compound	case	theory	Cd-C bond length (avg.) [angstrom]	Cd-N bond length (avg.) [angstrom]	shortest intermolecular hydrogen–hydrogen contact distance [angstrom]	intermolecular d_min(C···H) [angstrom]	intermolecular d_min(N···C) [angstrom]	intermolecular d_min(Cd···N) [angstrom]
solid Cd(C6H12N2)(Me)2 (C6H12N2 has SMILES C1CN2CCN1CC2)	molecular crystal in the Pnma structure, primitive cell containing 4 formula units	rev-vdW-DF2	2.166	2.589	2.10	2.85	3.57	2.75